Formula & Case & Functional & Remark & Result \\
\hline
a-InGaZnO4 cooled at a rate of 270 × 10¹² K/s & Zn atom (bonded to 5 O; 3.45 Å from the defect) at an O vacancy holding one H (charge -1; as H on metal; the missing O was bonded to 2 In and 2 Ga; nearest metals Ga at 1.8 Å, Ga at 2.3 Å, In at 2.5 Å, Zn at 3.4 Å and In at 3.5 Å) & LAK on r²SCAN geometries & such values missed their lab check; a learned potential made the glass; the structure isn't a minimum in HSE06; it may ionize in a larger cell; metals trap two of the electrons, and in HSE06 such forms are almost never as stable as charge +1; includes a lasting rearrangement of the glass & ⁶⁷Zn quadrupole coupling constant (C_Q) 25.0 MHz \\
aqueous cleavage of the Ge-O bond of Ge(OH)3-OH by H2O2 (keeping its O-O bond) & 3 further explicit waters, etchant at 1 mol/L, associative path & ωB97M-V/SMD//B3LYP-D4 & this method missed its lab check & Δ‡G at 25 °C (greatest increase from the reactants or any preceding local minimum) 66.6 kJ mol⁻¹; log10 of the Eyring rate constant per bond (s⁻¹) at 25 °C and 1 M etchant 1.1; per-bond log_10(k_TST/L mol⁻¹ s⁻¹) at 25 °C in the dilute limit 1.1 \\